First-principles data

1. pair of Pt(111) electrodes separated by amorphous HfO2, Pt atom (bonded to 9 Pt at 2.77 to 3.06 Å and 2 Hf at 2.88 to 3.15 Å; 2.9 Å from the defect's centre; 0.3 Å outside the electrode's outer plane) at H on O's site (1.9 Å into the amorphous HfO2 from the electrode's outer plane) in a stack: LAK ΔSCF on r2SCAN geometries (remark: atoms' shifts narrowly missed their lab check; one small model of the interface; the stack has a lower, rebuilt form; includes a wider rearrangement of the stack; atoms move off their sites) core-level Pt 4f binding-energy shift (relative to the mean line inside the electrode without the defect) 0.07 eV